First-principles data

At the PBEsol level, a nanosheet of NaSbSeTe (uniaxial strain ε_xx = +1.2%, x ∥ shortest lattice vector) shows an electron affinity of 4.36 eV.
According to GW (G0W0 from PBEsol), HfZrO4 (I-4m2) has a calculated smallest direct gap of 6.238 eV.
At the MACE-MPA-0 (machine-learned potential) level, Ba₂NbSnO₆ (P4/mmm, tetragonal) (+1.5% (001) biaxial strain) shows a volume of 15.1 Å³ per atom.
At the PBEsol level, CdZnGa4O8 (F-43m) shows a lowest optical phonon at the zone centre (negative if imaginary) of 125.7 cm⁻¹, a mean electronic relative permittivity of 4.382, a long-wavelength refractive index (mean over directions) of 2.093 and a birefringence (extraordinary less ordinary index) of 0.000.
At the PBE level, HfZr₃O₈ (P4̄m2, tetragonal) shows a calculated band gap of 4.17 eV.
According to revTPSS, Fe₂IrNi₅ (I4/mmm, tetragonal) (P = 16 GPa) has a density of states within about 0.2 eV of the Fermi level of 0.786 states/eV per atom, a spin polarisation near the Fermi level of -33.43 % and a largest spin moment on one atom of 2.853 μB.
According to PBEsol, P₂MnFeO₆ (R3m, rhombohedral) has a formation energy of -1.45 eV per atom.
According to PET-OMAD-S (machine-learned potential), AlB₂P₃ (P3m1, trigonal) (uniaxial ε_[0001] = +1%, ε_⊥ = 0) has an energy relative to the unstrained cell of 1.335 meV/atom and a uniaxial stress, positive in tension of 2.949 GPa.
According to MACE-MPA-0 (machine-learned potential), YMn₂Ge₂C (P4/mmm, tetragonal) (strained +0.75% in shear between [100] and [001]) has an energy relative to the unstrained cell of 0.162 meV/atom and a shear stress of 0.488 GPa.
At the GW (G0W0 from PBE) level, ilmenite-type lithium metaarsenate (+1.6% (0001) biaxial strain) shows a calculated band gap of 5.57 eV.
According to PBE, spinel cadmium indium oxide (+0.8% (001) biaxial strain) has a calculated smallest direct gap of 0.926 eV.
According to PBE, Zr2HfN3 (P-3m1) (on the lattice of Zr2TiN3) has a density of states within about 0.2 eV of the Fermi level of 0.282 states/eV per atom.